Crystal  Space group  Functional  Result
C20H16Br2  P-1  r2SCAN+rVV10  effective hole mass along a direction 9° from the a axis 3.4 m_0; m_h* (20° from c*) 6.2 m_0; hole effective mass at 12° from the normal to the ac plane 16 m_0
TlAg2AsS4  I222  r²SCAN  a-axis hole mass m_h,a 0.39 m_0; hole effective mass along b 0.49 m_0; c-axis hole mass m_h,c 0.71 m_0
As2 Li3 Ra1  C2/m  r²SCAN  hole effective mass along b 0.39 m_0; m_h at 5° to [001] 0.72 m_0; hole effective mass at 5° from the normal to the bc plane 8.2 m_0
Ag1 K1 Po1  P4/nmm  r2SCAN+rVV10  hole effective mass in the ab plane 0.39 m_0; c-axis hole mass m_h,c 4.0 m_0
K3 Pm1 Sb2 Te6  C2/m  r2SCAN+rVV10  a-axis hole mass m_h,a 0.45 m_0; hole effective mass along b 0.48 m_0; out-of-plane hole effective mass (⊥ ab) 22 m_0
K2PtSeS  Imm2  r2SCAN+rVV10  a-axis hole mass m_h,a 0.81 m_0; c-axis hole mass m_h,c 2.0 m_0
Al1 Be3 H9  Cc  r²SCAN  hole effective mass at 17° from the normal to the bc plane 1.4 m_0; hole effective mass along b 2.3 m_0; m_h at 17° to [001] 3.3 m_0
Br8 Pb1 Tc1 Tl2  P2/m  r2SCAN+rVV10  hole effective mass at 17° from [101] 0.73 m_0; hole effective mass along b 0.98 m_0; hole effective mass at 21° from the normal to the bc plane 4.8 m_0
KNaLa2Br8  P2/m  r2SCAN+rVV10  m_h* (20° from c*) 7.7 m_0; effective hole mass along a direction 20° from the a axis 18 m_0; hole effective mass along b 19 m_0
Cu2 O4 Sm1  C2/c  r²SCAN  hole effective mass along b 3.6 m_0; effective hole mass along a direction 16° from the a axis 6.4 m_0; m_h* (16° from c*) 12 m_0
C8H11N5  P-1  r2SCAN+rVV10  hole effective mass at 16° from [10−1] 13 m_0; hole effective mass at 12° from [101] 36 m_0
Cs2 F3 H1 Mg1  Immm  r²SCAN  hole effective mass along b 1.6 m_0; a-axis hole mass m_h,a 2.3 m_0; c-axis hole mass m_h,c 34 m_0